We ran r²SCAN-D4//ωB97X-D3(BJ) on the gas-phase oxidative addition CoCp(CO) + Si2H6 → Co(SiH3)2Cp(CO) (remark: the same calculation in ωB97M-V missed its lab check on transition metals' reaction enthalpies) and found that its enthalpy change from reactants to products at 298 K is -163.7 kJ mol⁻¹.
When an antiparallel SnSe2 bilayer at the midpoint of the sliding path from AbC AcB to AbC BaC (sites labeled bottom to top, uppercase for anions, carriers induced equally by top and bottom gates, Fermi-Dirac occupations at 300 K, frozen geometry) is calculated with rev-vdW-DF2 with spin-orbit coupling (remark: not checked against measurements), the electronic free energy relative to AbC AcB stacking with 3×10¹³ electrons per cm² is 21.67 meV per unit cell.